First-principles data

rhombohedral KN₃ (potassium azide) (R3̄m), (112̄0) surface, 6.2 Å thick film by PBEsol => specific surface energy 0.2 J m⁻²
cubic TaOsSb (F4̄3m), (110) surface, 10.9 Å thick film by LDA (remark: doubtful: it includes the strain energy of another functional's geometry) => specific surface energy 2.4 J m⁻²